compound & space group & case & theory & result \\
\hline
Rh3B2 & R-3c & spin-orbit: if heavy & r2SCAN & r2SCAN resistivity of a square wire of width 8 nm at 300 K, including any spin-orbit correction 26.3 μΩ-cm \\
hexagonal V$_{2}$N & - & - & r2SCAN & r2SCAN resistivity of a square wire of width 8 nm at 300 K, including any spin-orbit correction 39.9 μΩ-cm; electron Drude lifetime τ$_{D}$ at T = 300 K from r2SCAN, with spin–orbit correction if any 10.5 fs; phonon-limited resistivity at 77 K from the Ziman formula (r2SCAN, including any spin-orbit correction) 3.31 μΩ-cm; unscreened plasma frequency (r2SCAN, spin-orbit corrected where applicable) 3.54 eV; d ln ρ$_{e}$-ph/dT at T = 300 K (r2SCAN, SOC-corrected where applicable) 0.409 % per K; ρ$_{max}$/ρ$_{min}$ over crystal directions 1.37 \\